* V_O in a-In-Ga-Zn-O (In:Ga:Zn = 4:2:3), structure 6, 168 atoms per cell: HISS (remark: a learned potential made the glass; not checked against measurements; corrected for the glass's own relaxation) +2/0 transition level depth below the conduction band edge, from the global-minimum site of each charge state 0.10 eV
* gas-phase reaction SnF4(NCMe) → SnF4 + MeCN, NCMe: acetonitrile: ωB97M-V//PBE0-D3(BJ) (remark: not checked against measurements) bond-breaking enthalpy at 298 K 71.6 kJ/mol, reaction Gibbs free energy at 298 K and 1 bar 33 kJ/mol, reaction Gibbs free energy at 500 K and 1 bar 4 kJ/mol, reaction Gibbs free energy at 700 K and 1 bar -25 kJ/mol
* reaction in water in which HF, acting with acetic acid, cleaves the Si–O bond of a Si(OSiH$_3$)$_2$(OH)-OSiH$_3$ cluster used to model SiO$_2$, 3 additional explicit water molecules, 1 M preassociated etchant, associative pathway: LC-ωPBE-D3(BJ)/SMD//B3LYP-D4 (remark: this method missed its lab check; in ωB97M-V/SMD it lies below a neighboring minimum, so is no barrier from that side) ΔG(separated reactants → TS2) at 25 °C (H transfer) 43.3 kJ/mol, ΔG(separated reactants → Si-O cleavage TS3) at 25 °C 44.8 kJ/mol
* gaseous TiI, name: titanium monoiodide: CCSD(T)//ωB97X-D3(BJ) (remark: not checked against measurements) IE_ad 6.75 eV, AEA 1.45 eV